Calculated properties

crystal, system, functional, product ρλ of resistivity and mean free path (constant mean free path) [×10⁻¹⁶ Ω m²]
L12 VIr3, r2SCAN-relaxed structure, GGA-PBEsol, 10.4